Simulation summary

MACE-MPA-0+D3(BJ) (machine-learned potential) predicts that the (001) ordered LiTe0.5S1.5 surface in P21/c (7.7 Å film) has a γ_surf of 0.44 J/m².
r2SCAN gives the (100) Ag3Sn surface in I4/mmm (6.3 Å film) a γ_surf of 0.83 J/m².